Simulation summary

polar orthorhombic HfO2 (Pca21, #29), F on the O site adjacent to Ti on the Hf site, ground-state configuration in each charge state by HSE06 (remark: the supercell may bias an open shell's anisotropy; not checked against measurements) -> strain derivative of the defect formation energy, dE_f/dε, for biaxial tension in the (001) plane, q = -1, EF at the VBM -23 meV/%, rate of change of formation energy with axial tensile strain, stress applied along [100] only, charge -1, electron chemical potential at the valence band maximum 17 meV/%
InGaZnO4 (P2/m, #10), Mn on the Ga site, no cation disorder, lowest-energy defect geometry at each charge by HSE06 (remark: the supercell may bias an open shell's anisotropy; not checked against measurements) -> slope of the defect formation energy versus biaxial strain in the (001) plane (tensile positive) for charge state 0 -80 meV/%, strain derivative of the defect formation energy under uniaxial tension along [100], charge state 0 -21 meV/%